DFT-HSE06 predicts that a neutral Bi vacancy in Sc$_6$PtBi$_2$ (P31m, no. 157) (27-atom cell) has a density of states within about 0.4 eV of the Fermi level of 0.829 states/eV per atom.

DFT-r2SCAN predicts that a free-standing 2D crystal of Fe$_2$Ga$_2$S$_5$ (remark: doubtful: the cells may be in different spin or electronic states, so their differences needn't come from the stated change) has a density of states within about 0.4 eV of the Fermi level of 0.148 states/eV per atom.

r2SCAN+rVV10 predicts that a neutral S vacancy (site 4 of 4) in Zr2NbMoS8 (Imm2) (24-atom cell) has a density of states within about 0.4 eV of the Fermi level of 0.409 states/eV per atom.

BEEF-vdW predicts that InFeF3 (Pm-3m) has a density of states within about 0.4 eV of the Fermi level of 0.690 states/eV per atom, a spin polarisation near the Fermi level of -100 % and a largest spin moment on one atom of 3.684 μB.

mBEEF predicts that Al substituting for Sn (next to 6 In and 6 Sn) in In7Sn5 (Pmm2) (20% Al) (remark: doubtful) has a density of states within about 0.4 eV of the Fermi level of 0.439 states/eV per atom.

r2SCAN+SOC gives LaZnSi (P6$_3$/mmc, no. 194) a density of states within about 0.4 eV of the Fermi level of 0.564 states/eV per atom.

DFT-HSE06 gives Ti5Ru8Al3 (P2/m) a density of states within about 0.4 eV of the Fermi level of 0.282 states/eV per atom.

DFT-r2SCAN predicts that MgLa$_2$Al (P4/mmm, no. 123) has a density of states within about 0.4 eV of the Fermi level of 0.760 states/eV per atom.

rev-vdW-DF2 gives Sb substituting for S (site 7 of 7) in Nb2W2S7Se (P3m1) (14.3% Sb) a density of states within about 0.4 eV of the Fermi level of 0.325 states/eV per atom.

r2SCAN+SOC gives La$_2$Ta$_2$O$_5$Se$_2$ (I4/mmm, no. 139) (remark: doubtful: the average over energy may be far from the value at the Fermi level itself, and can even change the other way) a density of states within about 0.4 eV of the Fermi level of 0.340 states/eV per atom.

rev-vdW-DF2 predicts that Si substituting for C (site 2 of 2) in TiNbC (R3m) (1 in 8) has a density of states within about 0.4 eV of the Fermi level of 0.670 states/eV per atom.

DFT-HSE06 gives WAl3 (Pmm2) a density of states within about 0.4 eV of the Fermi level of 0.250 states/eV per atom.